Computed values

C12H6HgI2N2O2 (space group Cc) was studied in r2SCAN+rVV10, where its electrons per atom (filled shells, Hg 5d) equals 9.9, its band centre from the valence band top (filled shells, Hg 5d) equals -5.77 eV, its electrons per atom (filled shells, C 2p) equals 2.5, its band centre from the valence band top (filled shells, C 2p) equals -5.58 eV, its electrons per atom (filled shells, O 2p) equals 4.5 and its band centre from the valence band top (filled shells, O 2p) equals -4.02 eV.
Within DFT-r2SCAN, Ba2CuGe2O7 (space group P-421m) is found to have an electrons per atom (filled shells, Ba 5p) of 5.9, a band centre from the valence band top (filled shells, Ba 5p) of -11.10 eV, an electrons per atom (filled shells, Cu 3d) of 9.2, a band centre from the valence band top (filled shells, Cu 3d) of -1.67 eV, an electrons per atom (filled shells, Ge 4s) of 0.5 and a band centre from the valence band top (filled shells, Ge 4s) of -7.46 eV.
Within DFT-r2SCAN, Ca2BaF6 (space group C2/m) is found to have an electrons per atom (filled shells, Ba 5p) of 5.9, a band centre from the valence band top (filled shells, Ba 5p) of -8.14 eV, an electrons per atom (filled shells, F 2p) of 5.8 and a band centre from the valence band top (filled shells, F 2p) of -0.95 eV.
GaInGeF6 (space group P3m1) was studied in r2SCAN+rVV10, where its electrons per atom (filled shells, In 5s) equals 1.8, its band centre from the valence band top (filled shells, In 5s) equals -0.75 eV, its electrons per atom (filled shells, In 5p) equals 0.5, its band centre from the valence band top (filled shells, In 5p) equals -3.79 eV, its electrons per atom (filled shells, Ga 4s) equals 0.4 and its band centre from the valence band top (filled shells, Ga 4s) equals -8.05 eV.
Nb4MnSi3 (space group I4/mcm) was studied in DFT-r2SCAN, where its electrons per atom (filled shells, Nb 4d) equals 4.4, its band centre from the Fermi level (filled shells, Nb 4d) equals -2.51 eV, its electrons per atom (filled shells, Mn 3d) equals 5.7, its band centre from the Fermi level (filled shells, Mn 3d) equals -2.59 eV, its electrons per atom (filled shells, Si 3p) equals 2.9 and its band centre from the Fermi level (filled shells, Si 3p) equals -3.73 eV.
Ce2Zn6Ge3 (space group P-62m) was studied in DFT-r2SCAN, where its electrons per atom (filled shells, Ce 5d) equals 2.5, its band centre from the Fermi level (filled shells, Ce 5d) equals -2.92 eV, its electrons per atom (filled shells, Ce 4f) equals 1.2, its band centre from the Fermi level (filled shells, Ce 4f) equals -0.46 eV, its electrons per atom (filled shells, Zn 3d) equals 10 and its band centre from the Fermi level (filled shells, Zn 3d) equals -8.02 eV.
Within DFT-r2SCAN, Rh2MgB2 (space group Fddd) is found to have an electrons per atom (filled shells, Rh 4d) of 8.3, a band centre from the Fermi level (filled shells, Rh 4d) of -3.75 eV, an electrons per atom (filled shells, B 2p) of 2.4 and a band centre from the Fermi level (filled shells, B 2p) of -4.09 eV.
C2H18N8O8P2 (space group P-1) was studied in r2SCAN+rVV10, where its electrons per atom (filled shells, C 2p) equals 1.8, its band centre from the valence band top (filled shells, C 2p) equals -6.16 eV, its electrons per atom (filled shells, H 1s) equals 0.5, its band centre from the valence band top (filled shells, H 1s) equals -7.47 eV, its electrons per atom (filled shells, P 3p) equals 1.1 and its band centre from the valence band top (filled shells, P 3p) equals -5.64 eV.
C16H14Cl2O2 (space group P-1) was studied in r2SCAN+rVV10, where its electrons per atom (filled shells, C 2p) equals 2.8, its band centre from the valence band top (filled shells, C 2p) equals -4.57 eV, its electrons per atom (filled shells, H 1s) equals 0.7, its band centre from the valence band top (filled shells, H 1s) equals -5.32 eV, its electrons per atom (filled shells, O 2p) equals 4.5 and its band centre from the valence band top (filled shells, O 2p) equals -3.61 eV.
Within r2SCAN+rVV10, Sn2Na6Se7 (space group C2/c) is found to have an electrons per atom (filled shells, Sn 5s) of 1.2, a band centre from the valence band top (filled shells, Sn 5s) of -7.64 eV, an electrons per atom (filled shells, Sn 5p) of 2.1, an electrons per atom (filled shells, Se 4p) of 4.9 and a band centre from the valence band top (filled shells, Se 4p) of -1.38 eV.
Ga3PdCa2 (space group Cm) was studied in DFT-r2SCAN, where its electrons per atom (filled shells, Pd 4d) equals 9.4, its band centre from the Fermi level (filled shells, Pd 4d) equals -3.18 eV, its electrons per atom (filled shells, Ga 4s) equals 1.3, its band centre from the Fermi level (filled shells, Ga 4s) equals -6.33 eV, its electrons per atom (filled shells, Ga 4p) equals 2.5 and its band centre from the Fermi level (filled shells, Ga 4p) equals -2.53 eV.
FeMnCrGe (space group F-43m) was studied in DFT-r2SCAN, where its electrons per atom (filled shells, Ge 4s) equals 1.4, its band centre from the Fermi level (filled shells, Ge 4s) equals -9.83 eV, its electrons per atom (filled shells, Ge 4p) equals 3.3 and its band centre from the Fermi level (filled shells, Ge 4p) equals -4.20 eV.
La4Te3S (space group R-3m) was studied in r2SCAN+rVV10, where its electrons per atom (filled shells, La 5d) equals 2.2, its electrons per atom (filled shells, La 4f) equals 0.2, its band centre from the Fermi level (filled shells, La 4f) equals -2.11 eV, its electrons per atom (filled shells, Te 5s) equals 1.6, its band centre from the Fermi level (filled shells, Te 5s) equals -12.21 eV and its electrons per atom (filled shells, Te 5p) equals 4.4.
Cd3In2Cl8 (space group C2/m) was studied in r2SCAN+rVV10, where its electrons per atom (filled shells, Cd 4d) equals 10, its band centre from the valence band top (filled shells, Cd 4d) equals -7.71 eV, its electrons per atom (filled shells, In 5s) equals 2.0, its band centre from the valence band top (filled shells, In 5s) equals -1.76 eV, its electrons per atom (filled shells, In 5p) equals 0.7 and its electrons per atom (filled shells, Cl 3p) equals 5.6.
Zn3Au4La2Ge (space group P-4m2) was studied in DFT-r2SCAN, where its electrons per atom (filled shells, Zn 3d) equals 10, its band centre from the Fermi level (filled shells, Zn 3d) equals -7.53 eV, its electrons per atom (filled shells, Ge 4s) equals 1.6, its band centre from the Fermi level (filled shells, Ge 4s) equals -8.84 eV, its electrons per atom (filled shells, Ge 4p) equals 3.2 and its band centre from the Fermi level (filled shells, Ge 4p) equals -3.37 eV.
Within r2SCAN+rVV10, K2TeAt4 (space group I4/mmm) is found to have an electrons per atom (filled shells, K 3p) of 6.0, a band centre from the valence band top (filled shells, K 3p) of -13.77 eV, an electrons per atom (filled shells, Te 5s) of 2.0, a band centre from the valence band top (filled shells, Te 5s) of -10.54 eV, an electrons per atom (filled shells, Te 5p) of 3.9 and a band centre from the valence band top (filled shells, Te 5p) of -2.34 eV.